First-principles data

## Sr$_2$Ca$_2$SbAsO (I4mm)
DFT (r2SCAN) results
refractive indices for light polarised (across c): 2.697
refractive indices for light polarised (along c): 2.590

## CaNiF$_6$ (R$\bar{3}$), n-type conduction
r2SCAN+U + spin-orbit coupling results
remark: The electrons are so heavy that they may hop rather than move in bands, which the calculation assumes
highest power factor over relaxation time (300 K): 15 ×10¹⁰ W/(m K² s)
highest power factor over relaxation time (600 K): 12 ×10¹⁰ W/(m K² s)
highest power factor over relaxation time (900 K): 8.6 ×10¹⁰ W/(m K² s)

## SrNb$_4$O$_6$ (P4/mmm), evaluated at temperature T = 600 K
DFT (r2SCAN) results
median speed (heat carriers along the best direction): 2.4 km/s
median lifetime (heat carriers along the best direction): 1.4 ps

## Ruddlesden–Popper Ba$_3$Hf$_2$S$_7$ (I4/mmm), free holes
HSE06 + spin-orbit coupling results
Seebeck coefficient at 300 K (doping 1e+18 per cm³): 556 μV/K
Seebeck coefficient at 300 K (doping 1e+19 per cm³): 359 μV/K
Seebeck coefficient at 300 K (doping 1e+20 per cm³): 177 μV/K
Seebeck coefficient at 300 K (doping 1e+21 per cm³): 95 μV/K

## CuSbF$_7$ (Imma)
r2SCAN and HSE06 results
static permittivity: 4.2

## chalcopyrite ZnSiAs$_2$ (I$\bar{4}$2d), evaluated at temperature T = 600 K
DFT (r2SCAN) results
frequency below which heat is carried (50%): 50 cm-1
frequency below which heat is carried (90%): 118 cm-1

## CsDyCdTe$_3$ (Cmcm)
r2SCAN+rVV10 and r2SCAN results
electron Frohlich coupling: 1.79
electron polaron binding: 29 meV
electron polaron mass: 0.75 m_e
hole Frohlich coupling: 1.67
hole polaron binding: 27 meV
hole polaron mass: 0.61 m_e

## Ca$_4$Hf$_4$O$_{11}$ (Pm)
DFT (r2SCAN) results
remark: signs depend on the cell's orientation
piezoelectric strain coefficient (d31): -1.0 pC/N
piezoelectric strain coefficient (d32): -0.1 pC/N
piezoelectric strain coefficient (d33): -1.3 pC/N
piezoelectric strain coefficient (d35): -3.9 pC/N

## wurtzite InSb (P6$_3$mc), n-type conduction
r2SCAN + spin-orbit coupling results
remark: The undoped crystal's own electrons and holes change the coefficient by 10 μV/K or more up to 10¹⁸ per cm³ at 600 K and up to 10¹⁹ at 900 K, and the second set's often at heavier doping and lower temperature too. Those values hang on the gap, and on giving electrons and holes the same relaxation time. r2SCAN can close a real gap. HSE06 gives these bands a gap of 0.12 eV
Seebeck coefficient at 300 K (doping 1e+18 per cm³): -72 μV/K
Seebeck coefficient at 300 K (doping 1e+19 per cm³): -49 μV/K

## Ta$_3$SBr$_7$ (Cm), evaluated at temperature T = 600 K
r2SCAN+rVV10 results
median speed (heat carriers along the best direction): 1.9 km/s
median lifetime (heat carriers along the best direction): 11 ps

## CaInGaF$_6$ (P312)
DFT (r2SCAN) results
strongest Raman line: 506 cm-1
strongest Raman line percent of area: 56
strongest Raman line efficiency: 66 ×10⁻⁹ per cm per sr
total Raman efficiency: 120 ×10⁻⁹ per cm per sr
mean electronic permittivity: 2.42

## Cu2MgGeTe4 (I-42m)
r2SCAN+rVV10 and r2SCAN results
mean electronic permittivity: 12.38